DFT results

At the r2SCAN meta-GGA level, Ti4Cu3Ag3 [Amm2, #38] (remark: not the ground state) shows a density of states N(E) averaged over approximately EF ± 0.4 eV of 0.669 states/eV per atom, a spin polarization P close to the Fermi level of 4.29 % and a highest spin moment of any atom of 0.712 Bohr magnetons.
According to r2SCAN meta-GGA, CaAuAl4Ge2 [R-3m, #166] has a density of states N(E) averaged over approximately EF ± 0.4 eV of 0.178 states/eV per atom.
At the DFT-LDA level, AgZnGa [P3m1, #156] shows a density of states N(E) averaged over approximately EF ± 0.4 eV of 0.331 states/eV per atom.
According to DFT (PBEsol), palladium replacing silicon (PdSi) in dizirconium silicide [I4/mcm, #140] (1 in 8) has a density of states N(E) averaged over approximately EF ± 0.4 eV of 0.735 states/eV per atom.
At the DFT (PBEsol) level, copper replacing gallium (CuGa) in Mg2Zn3Ga4 [Fmmm, #69] (1 in 16) shows a density of states N(E) averaged over approximately EF ± 0.4 eV of 0.331 states/eV per atom.
At the DFT (PBEsol) level, Ta5CN4 [P-6m2, #187] shows a density of states N(E) averaged over approximately EF ± 0.4 eV of 0.312 states/eV per atom.
According to HSE06 hybrid DFT, Si4CSn3 [Pmm2, #25] has a density of states N(E) averaged over approximately EF ± 0.4 eV of 0.094 states/eV per atom.
At the v2-sregTM level, a neutral Zn-on-Ga antisite (site 2 of 3) in Ca2Zn3Ga4Al [P-4m2] (40-atom cell) shows a density of states N(E) averaged over approximately EF ± 0.4 eV of 0.291 states/eV per atom.
At the TASK level, tin replacing antimony (SnSb) in CoNi2Sb [P4/mmm, #123] (25% Sn) shows a density of states N(E) averaged over approximately EF ± 0.4 eV of 0.931 states/eV per atom.
According to DFT (PBEsol), magnesium replacing niobium (MgNb) in D022 niobium trialuminide (1 in 9) has a density of states N(E) averaged over approximately EF ± 0.4 eV of 0.214 states/eV per atom.
At the r2SCAN+D3(BJ)-ATM level, titanium replacing hafnium (TiHf) in HfNbWC3 [P3m1, #156] (1 in 4) shows a density of states N(E) averaged over approximately EF ± 0.4 eV of 0.277 states/eV per atom.
At the r2SCAN meta-GGA level, indium replacing zinc (InZn) in Zr2CoZn [P4/mmm, #123] (1 in 8) shows a density of states N(E) averaged over approximately EF ± 0.4 eV of 0.596 states/eV per atom, a total magnetic moment per cell of 0.000 Bohr magnetons and a highest spin moment of any atom of 1.642 Bohr magnetons.
At the DFT (PBEsol) level, BaAu2GaSi [Cmme, #67] shows a density of states N(E) averaged over approximately EF ± 0.4 eV of 0.498 states/eV per atom.
At the TPSS level, chromium replacing titanium (CrTi) in hexagonal titanium diboride (25% Cr) shows a density of states N(E) averaged over approximately EF ± 0.4 eV of 0.271 states/eV per atom, a spin polarization P close to the Fermi level of 15.53 %, a total magnetic moment per cell of 1.37 Bohr magnetons and a highest spin moment of any atom of 1.400 Bohr magnetons.
At the DFT (PBEsol) level, Ni substituting for Cu (7-fold site) in SrCuBi [R3m] (1 in 8) shows a density of states N(E) averaged over approximately EF ± 0.4 eV of 0.273 states/eV per atom.
According to rMS-RPBEl, nickel replacing silicon (NiSi) in Ti3FeAl3Si2 [P31m, #157] (1 in 6) has a density of states N(E) averaged over approximately EF ± 0.4 eV of 0.603 states/eV per atom.